First-principles data

We ran r2SCAN on the (132) surface of SrSc3O5 (space group Cmcm) and found that its work function φ is 2.56 eV.
We ran r2SCAN on the GdCu5In (11-26) surface (space group No. 166) and found that its work function φ is 3.88 eV.
When the Ti2MnAl (001) surface (space group No. 51) (spin-restricted) is calculated with r2SCAN, the work function φ is 4.62 eV.
We ran r²SCAN+rVV10 on the In3Se2 (0001) surface (space group No. 166) and found that its work function φ is 4.16 eV.
We ran LDA on the Zr4MoGe3 (112) surface (space group No. 140) and found that its work function φ is 4.07 eV.
When the (211) surface of TaNb (space group P42/mmc) is calculated with r2SCAN, the work function φ is 4.03 eV.
When the (110) surface of MgSiB2 (space group P42/mmc) is calculated with r2SCAN, the work function φ is 4.12 eV.
When the SrTaO3 (101) surface (space group No. 140) is calculated with r2SCAN, the work function φ is 2.38 eV.
When the Hf3NbC4 (201) surface (space group No. 65) is calculated with r2SCAN, the work function φ is 3.61 eV.
When the Mn2GaB2 (041) surface (space group No. 65) is calculated with r2SCAN, the work function φ is 4.58 eV.
We ran r2SCAN on the Zr2OsPd2Tl2 (001) surface (space group No. 139) and found that its work function φ is 4.16 eV.
When the Pt5Si3 (101) surface (space group No. 55) is calculated with r2SCAN, the work function φ is 4.84 eV.
When the Sc4MgAs4Te (001) surface (space group No. 129) is calculated with r²SCAN+rVV10, the work function φ is 4.74 eV.
When the (001) surface of Cs3Ta6Sn2Sb4 (space group C2/m) is calculated with r²SCAN+rVV10, the work function φ is 2.15 eV.
When the (11-3) surface of Mn2Fe3 (space group C2/c) is calculated with r2SCAN, the work function φ is 4.01 eV.
We ran r²SCAN+D4 on the Nb2S (010) surface (space group No. 63) and found that its work function φ is 4.15 eV.
When the (0001) surface of Zr8O2N7 (space group P-3m1) is calculated with r2SCAN, the work function φ is 4.39 eV.
We ran r2SCAN on the BaLa2BC2O (201) surface (space group No. 63) and found that its work function φ is 1.67 eV.
We ran r2SCAN on the Zr2GaSi3 (110) surface (space group No. 51) and found that its work function φ is 4.01 eV.
We ran r2SCAN on the Zr2MnIr5B2 (110) surface (space group No. 127) and found that its work function φ is 3.99 eV.
We ran r2SCAN on the Y2ThNi2 (20-1) surface (space group No. 12) and found that its work function φ is 2.76 eV.
When the (10-12) surface of Tb2Ir3Si (space group P63/mmc) is calculated with r2SCAN, the work function φ is 3.08 eV.
When the ScHf8TiN12 (001) surface (space group No. 10) is calculated with r2SCAN, the work function φ is 3.68 eV.
When the Ti4Au6N3 (0001) surface (space group No. 166) is calculated with r2SCAN, the work function φ is 5.10 eV.
When the NiWN2 (10-13) surface (space group No. 194) is calculated with r2SCAN, the work function φ is 4.74 eV.
We ran r2SCAN on the Mn4Sn3 (001) surface (space group No. 62) and found that its work function φ is 4.30 eV.
When the (011) surface of ScFeCo (space group Imma) is calculated with r2SCAN, the work function φ is 3.04 eV.
We ran r2SCAN on the Fe2CoB3 (001) surface (space group No. 2) and found that its work function φ is 5.20 eV.
We ran r2SCAN on the Ti3W2Pt2C4 (0001) surface (space group No. 166) and found that its work function φ is 4.75 eV.
We ran r²SCAN+rVV10 on the (110) surface of PtTl2 (space group I4/mcm) and found that its work function φ is 3.87 eV.
We ran r2SCAN on the La2Pt (201) surface (space group No. 62) and found that its work function φ is 2.53 eV.
We ran r²SCAN+rVV10 on the La2Pt2In (100) surface (space group No. 127) and found that its work function φ is 3.64 eV.